Task: estimate the r²SCAN result for intermetallic Rh2In3 (space group P-3m1, trigonal).
Answer: minimum site-exchange energy of two unlike atoms 2.09 eV

Task: estimate the r²SCAN result for SrAg6Ge2 (strontium silver germanide) (space group P4/mmm, tetragonal).
Answer: minimum site-exchange energy of two unlike atoms 0.68 eV